We ran HSE06 on r²SCAN geometries on a Ga atom (bonded to 4 O; 3.24 Å from the defect) at an O vacancy holding one H (charge -1; as H on metal; the missing O was bonded to 2 Ga and 1 Zn; nearest metals Zn at 1.6 Å, Ga at 1.8 Å, Ga at 1.9 Å, Zn at 3.2 Å and In at 3.3 Å) in amorphous InGaZnO4 (remark: such values missed their lab check; a learned potential made the glass; it may ionize in a larger cell; metals trap two of the electrons, and in HSE06 such forms are almost never as stable as charge +1) and found that its ⁷¹Ga quadrupole coupling C_Q (eQV_zz/h) is 20.7 MHz.